DFT results

## tetragonal SrCu₂O₂ (space group I4₁/amd), +3% biaxial strain parallel to (001), zero out-of-plane strain
GGA-PBE results
remark: doubtful
energy relative to the unstrained structure: 8.311 meV per atom

## A15 Ta3Si (space group Pm-3n), -1.5% uniaxial strain along [110]
PET-OMat-S (machine-learned potential) results
energy relative to the unstrained structure: 2.528 meV per atom
uniaxial tensile stress (negative in compression): -3.233 GPa

## Dion–Jacobson RbLaTa₂O₇, +2% equibiaxial strain in (110)
PET-OMAD-S (machine-learned potential) results
energy relative to the unstrained structure: 4.865 meV per atom
average of the two in-plane principal stresses (tension taken as positive): 2.454 GPa

## PdNb2Te6, sheet, -1.5% biaxial strain in its plane
PET-OMAD-S (machine-learned potential) results
energy relative to the unstrained structure: 3.109 meV per atom
mean normal membrane stress (tension positive): -0.866 N/m

## In4GaP3As2 (space group R3m), +1.2% biaxial strain in the (0001) plane
PBE+D3 results
energy relative to the unstrained structure: 2.856 meV per atom
average of the two in-plane principal stresses (tension taken as positive): 1.411 GPa

## orthorhombic SnGeSi₂O₈ (space group Cmm2), +1.2% uniaxial strain parallel to [100]
rigid-ion Morse (force field) results
energy relative to the unstrained structure: 1.581 meV per atom
uniaxial tensile stress (negative in compression): 4.392 GPa

## hexagonal Hf₅Ge₃ (space group P6₃/mcm), -1% equibiaxial strain in (101̄0)
PET-OMat-S (machine-learned potential) results
energy relative to the unstrained structure: 2.816 meV per atom
average of the two in-plane principal stresses (tension taken as positive): -2.336 GPa

## orthorhombic CdZn₂O₃ (space group Imm2), +1.5% equibiaxial strain in (100)
PET-OMAD-S (machine-learned potential) results
energy relative to the unstrained structure: 3.449 meV per atom
average of the two in-plane principal stresses (tension taken as positive): 2.807 GPa

## tetragonal TiTaO₄ (space group I4̄m2), +3% uniaxial strain parallel to [100]
SevenNet-0 (machine-learned potential) results
energy relative to the unstrained structure: 4.958 meV per atom
uniaxial tensile stress (negative in compression): 5.088 GPa

## tetragonal RbMg₂AsSe (space group I4̄m2), -1.5% biaxial strain parallel to (001), zero out-of-plane strain
PET-OMAD-S+D3(BJ) (machine-learned potential) results
energy relative to the unstrained structure: 3.671 meV per atom
average of the two in-plane principal stresses (tension taken as positive): -1.314 GPa

## PtSe₂, freestanding sheet, in-plane uniaxial ε = +2%, ⊥ shortest lattice translation
GGA-PBEsol results
energy relative to the unstrained structure: 3.230 meV per atom
2D uniaxial stress σ (positive in tension): 1.357 N/m

## monoclinic AuCu₃Sn₄ (space group P2/m), +1.6% equibiaxial strain in (001)
GGA-PBE results
remark: doubtful
energy relative to the unstrained structure: 2.155 meV per atom